DFT results

We ran r2SCAN on one impact of a neutral 25 eV Ar atom on fluorinated monoclinic HfO2(-111), with 18.3 F per nm², after adding 3.1 HF per nm² (incident along the normal, aimed at a point 0.1 Å from the highest Hf atom, on a line that passes 0.82 Å from F 1.7 Å above the top and 0.10 Å from Hf at the top, slab at 0 K, at the moment of the greatest force on the projectile) (remark: not checked against measurements; one trajectory, not a mean) and found that its P.E. w.r.t. the resting slab and a non-interacting projectile is 6.99 eV.
We ran r2SCAN+rVV10 on r2SCAN geometries on one impact of a neutral 25 eV Xe atom on bare Si(100), with buckled dimers (p(2×2)) (incident along the normal, on a line that passes 1.79 Å from Si at the top and 0.84 Å from Si 1.4 Å below the top, slab at 0 K, at the moment of the greatest force on the projectile) (remark: not checked against measurements; one trajectory, not a mean) and found that its P.E. w.r.t. the resting slab and a non-interacting projectile is 6.14 eV.
We ran PBEsol on r2SCAN geometries on one impact of a neutral 50 eV Ar atom on α-cristobalite SiO2(101) with 4.9 single silanols per nm², after adding 2.5 HF per nm² (incident along the normal, aimed at a point 0.1 Å from the highest Si atom, on a line that passes 0.65 Å from F 0.4 Å above the top and 0.10 Å from Si 1.1 Å below the top, slab at 0 K, at the moment of the greatest force on the projectile) (remark: not checked against measurements; one trajectory, not a mean) and found that its P.E. w.r.t. the resting slab and a non-interacting projectile is 14.37 eV.
When one impact of a neutral 5 eV O atom on structurally rearranged amorphous Si3N4 surface bearing NH2 and NH groups (incident along the normal, aimed at a point 0.1 Å from the highest Si atom, on a line that passes 0.60 Å from H 0.7 Å above the top and 0.66 Å from N at the top, slab at 0 K, at the moment of the greatest force on the projectile) is calculated with RPBE on r2SCAN geometries (remark: not checked against measurements; one trajectory, not a mean; a learned potential made the glass), the P.E. w.r.t. the resting slab and a non-interacting projectile is 1.95 eV.
When one impact of a neutral 15 eV Ar atom on Cu(111) surface, bare before 9.1 Cl per nm² were added (normal incidence, aimed at a point 0.1 Å from the middle of the widest gap between the top atoms, trajectory passing 0.09 Å from a Cu atom 0.5 Å below the top and 1.39 Å from a Cu atom 2.5 Å below the top, slab at 0 K, at peak force on the projectile) is calculated with RPBE on r2SCAN geometries (remark: not checked against measurements; one trajectory, not a mean), the P.E. w.r.t. the resting slab and a non-interacting projectile is 11.38 eV.
When one impact of a neutral 5 eV Cl atom on bare TiN(100) surface (incident along the normal, aimed at a point 0.1 Å from the highest Ti atom, on a line that passes 0.10 Å from Ti 0.2 Å below the top and 0.10 Å from N 2.2 Å below the top, slab at 0 K, at the moment of the greatest force on the projectile) is calculated with r2SCAN (remark: not checked against measurements; one trajectory, not a mean), the P.E. w.r.t. the resting slab and a non-interacting projectile is 3.19 eV.
We ran PBEsol on r2SCAN geometries on one impact of a neutral 50 eV Ar atom on bare Si0.5Ge0.5(100), with buckled dimers (p(2×2)) (incident along the normal, aimed at a point 0.1 Å from the middle of the widest gap between the top atoms, on a line that passes 0.51 Å from Ge 2.9 Å below the top and 1.52 Å from Ge 4.3 Å below the top, slab at 0 K, at the moment of the greatest force on the projectile) (remark: not checked against measurements; one trajectory, not a mean) and found that its P.E. w.r.t. the resting slab and a non-interacting projectile is 27.50 eV.